Simulation summary

Task: estimate the r2SCAN result for ScCoAl (Amm2, No. 38) (remark: the magnetic order is undecided).
Answer: net spin moment 0.3 μB/atom

Task: estimate the r2SCAN result for Zr4Co2In4Sb (P2/m).
Answer: net spin moment 0.0 μB/atom

Task: estimate the r2SCAN+rVV10 result for HgCd2Te3 (Cc, No. 9).
Answer: net spin moment 0.0 μB/atom

Q: What does r2SCAN give for WAl6Ge (Pm-3, No. 200)?
A: The net spin moment is 0.0 μB/atom.

Q: What does vdW-DF-cx give for NdRuBr (C2/m, No. 12) (remark: 4f moments left out)?
A: The net spin moment is 0.0 μB/atom.

Q: What does r2SCAN give for pseudobrookite Ga2TiO5?
A: The net spin moment is 0.0 μB/atom.

Task: estimate the r2SCAN result for CaMg7Si8O24 (P1, No. 1).
Answer: net spin moment 0.0 μB/atom

Q: What does r2SCAN give for SrCaMgP2 (Cmc21, No. 36)?
A: The net spin moment is 0.0 μB/atom.

Q: What does r2SCAN give for Ag4Sb2O5 (Pnna, No. 52)?
A: The net spin moment is 0.0 μB/atom.

Task: estimate the HSE06 result for orthorhombic CaHfO3 (Pnma).
Answer: net spin moment 0.0 μB/atom

Task: estimate the r2SCAN result for CaMg (Pm-3m, No. 221).
Answer: net spin moment 0.0 μB/atom

Q: What does r2SCAN+U give for 4H-BaMnO3?
A: The net spin moment is 0.0 μB/atom.

Q: What does r2SCAN give for ZnAl2GeN4 (I-42m, No. 121)?
A: The net spin moment is 0.0 μB/atom.

Q: What does r2SCAN give for SrWN3 (C2/m, No. 12)?
A: The net spin moment is 0.0 μB/atom.

Task: estimate the r2SCAN+U result for Ca6Co3FeO12 (C2, No. 5).
Answer: net spin moment 0.0 μB/atom

Q: What does r2SCAN give for HfRh6Ge3P (P-6m2, No. 187)?
A: The net spin moment is 0.0 μB/atom.

Task: estimate the r2SCAN+rVV10 result for Ca2SnSe4 (Cmmm, No. 65).
Answer: net spin moment 0.0 μB/atom

Task: estimate the r2SCAN+rVV10 result for spinel CdIn2O4 (Fd-3m, No. 227).
Answer: net spin moment 0.0 μB/atom

Q: What does r2SCAN give for BaPtO3 (P63mc, No. 186)?
A: The net spin moment is 0.0 μB/atom.

Q: What does r2SCAN give for Li2Cd2O3 (C2/m, No. 12)?
A: The net spin moment is 0.0 μB/atom.

Q: What does r2SCAN give for V2OsC (P63/mmc, No. 194)?
A: The net spin moment is 0.0 μB/atom.

Task: estimate the r2SCAN result for VCo2Pt (R-3m).
Answer: net spin moment 0.3 μB/atom

Q: What does r2SCAN give for Zr2TcRu (Fm-3m, No. 225)?
A: The net spin moment is 0.0 μB/atom.

Task: estimate the HSE06 result for chalcopyrite CuGaS2.
Answer: net spin moment 0.0 μB/atom